Computed values

Within PET-OMat-S (machine-learned potential), AlGa2 (space group I4/mmm, #139) is found to have a ΔEf of 0.04 eV per atom.